{"formula": "Ta2Pt", "sg": "I4/mcm", "xc": "DFT (LDA)", "density of states within about 0.2 eV of the Fermi level [states/eV per atom]": 0.743}
{"formula": "cubic MoCl3 (molybdenum trichloride)", "sg": "Pm-3m, no. 221", "xc": "WC", "remark": "doubtful: a missing or small moment may come from starting with too little spin, or none", "density of states within about 0.2 eV of the Fermi level [states/eV per atom]": 1.177, "mean Fermi velocity [10⁵ m/s]": 3.920}
{"formula": "monoclinic AsS (arsenic monosulfide)", "sg": "C2/m, no. 12", "xc": "DFT (LDA)", "density of states within about 0.2 eV of the Fermi level [states/eV per atom]": 0.103}
{"formula": "orthorhombic OP3Zr4", "sg": "Cmmm, no. 65", "case": "under +3.6% shear between [001] and [010]", "xc": "DFT-HSE06", "density of states within about 0.2 eV of the Fermi level [states/eV per atom]": 0.435}